{"formula": "CrCo3Rh5", "sg": "Imm2, #44", "xc": "MACE-MPA-0 (machine-learned potential)", "bulk modulus B [GPa]": 229}
{"formula": "Ba4C2N4Br2ICl", "sg": "P1, #1", "xc": "PET-MAD-S 1.6 (machine-learned potential)", "bulk modulus B [GPa]": 32}
{"formula": "LaYNi4Sn2", "sg": "P-6m2, #187", "xc": "PET-OMat-S (machine-learned potential)", "bulk modulus B [GPa]": 89}
{"formula": "TaRuCu2", "sg": "I4/mmm, #139", "xc": "PET-MAD-S 1.6 (machine-learned potential)", "bulk modulus B [GPa]": 189}
{"formula": "TaNb4Si3", "sg": "I4/mcm, #140", "xc": "PBEsol", "bulk modulus B [GPa]": 208}
{"formula": "Ta3Mn3Co3AlGa2", "sg": "Imm2, #44", "xc": "MACE-MPA-0 (machine-learned potential)", "bulk modulus B [GPa]": 208}
{"formula": "MgAgPdZn", "sg": "Pmmm, #47", "xc": "WC", "bulk modulus B [GPa]": 111}
{"formula": "ScPtAgZn", "sg": "F-43m, #216", "xc": "MACE-MPA-0 (machine-learned potential)", "bulk modulus B [GPa]": 105}
{"formula": "IrPdPtAgO6", "sg": "R3, #146", "xc": "r2SCAN", "bulk modulus B [GPa]": 181}
{"formula": "ZrUS2Se2", "sg": "Pmn21, #31", "xc": "MACE-MPA-0 (machine-learned potential)", "bulk modulus B [GPa]": 98}
{"formula": "Pd6AlIn", "sg": "Fm-3m, #225", "xc": "HSE06", "bulk modulus B [GPa]": 162}
{"formula": "KSnH", "sg": "P21/m, #11", "xc": "PBEsol", "bulk modulus B [GPa]": 16}
{"formula": "Ag4GeSb3Te8", "sg": "R-3m", "xc": "MACE-MPA-0 (machine-learned potential)", "bulk modulus B [GPa]": 45}
{"formula": "HgZn3Te4", "sg": "Pmm2, #25", "xc": "PBEsol", "bulk modulus B [GPa]": 48}
{"formula": "Ca2Ir4ZnGa3", "sg": "P-4m2, #115", "xc": "HISS", "bulk modulus B [GPa]": 127}
{"formula": "TiSb4", "sg": "Cmmm", "xc": "HSE06", "bulk modulus B [GPa]": 50}
{"formula": "LaU3As4", "sg": "Pm-3m, #221", "xc": "PBEsol", "bulk modulus B [GPa]": 91}
{"formula": "Al4SnSiTe2", "sg": "I-4, #82", "xc": "HSE06", "bulk modulus B [GPa]": 52}
{"formula": "Cs2AgCoI5Cl", "sg": "Cm, #8", "xc": "SevenNet-l3i5+D3(BJ) (machine-learned potential)", "bulk modulus B [GPa]": 13}
{"formula": "Hf3Mo2Pd", "sg": "Cmmm, #65", "xc": "MACE-MPA-0 (machine-learned potential)", "bulk modulus B [GPa]": 156}
{"formula": "Li2AgI3", "sg": "Cmc21, #36", "xc": "PBEsol", "bulk modulus B [GPa]": 19}
{"formula": "MnAu5Cu6", "sg": "Immm", "xc": "SevenNet-0 (machine-learned potential)", "bulk modulus B [GPa]": 129}
{"formula": "FePt2Ga", "sg": "I4/mmm", "xc": "PBEsol", "bulk modulus B [GPa]": 218}
{"formula": "CoPd5HfGe4", "sg": "Amm2, #38", "xc": "PET-OMat-S (machine-learned potential)", "bulk modulus B [GPa]": 146}